First-principles data

formula & symmetry & case & theory & result \\
\hline
Fe2Be & I4/mcm & (310) surface & r2SCAN meta-GGA & vacuum work function 4.31 eV \\
trigonal BiAlTeO$_{6}$ & P312 & - & strained cells' levels (r²SCAN, without spin-orbit coupling) & conduction-band deformation potential 6.1 eV \\
Hf4PdAg & P4/mmm & - & linear response in r²SCAN & electron-phonon coupling strength 0.55 \\
tetragonal YTiNi & P4/nmm & - & r2SCAN meta-GGA & net magnetization 0.00 μB/atom \\
tetragonal Ba$_{4}$Nb$_{3}$O$_{10}$ & I4/mmm & - & r2SCAN meta-GGA & volume 14.8 A^3/atom \\
zircon-type ThGeO$_{4}$ & - & - & r2SCAN meta-GGA & shear modulus μ 56 GPa; E 152 GPa \\
tetragonal Ag$_{2}$MgGeSe$_{4}$ & I$\bar{4}$ & temperature: 300 & DFT (PBEsol) & phonon contribution to the thermal conductivity along c at room temperature (Peierls–Boltzmann equation, GGA-PBEsol) 0.52 W/(m K) \\
Ta4GaSi & I422 & (312) surface & r2SCAN meta-GGA & specific surface energy 2.72 J/m^2 \\
MoCr2B4 & Immm & - & r2SCAN meta-GGA & shear modulus μ 215 GPa; E 502 GPa \\
hexagonal Zr$_{5}$CSb$_{3}$ & P6$_{3}$/mcm & - & the Boltzmann equation for a metal (r²SCAN, scaled by Ziman's formula, with PBEsol's spin-orbit correction) & phonon-limited resistivity at 77 K from the Ziman formula (r2SCAN, including any spin-orbit correction) 28.11 uOhm cm \\
trigonal KTiIO$_{6}$ & P312 & - & HSE06 hybrid DFT & calculated energy band gap 3.86 eV \\
rhombohedral La$_{6}$Rh$_{3}$Pd & R3 & wavelength: 633, thickness: 10 & r²SCAN, for the best-conducting or the mean polarisation & lowest plasmon resonance energy (max-conductivity or avg. polarization) 10.51 eV \\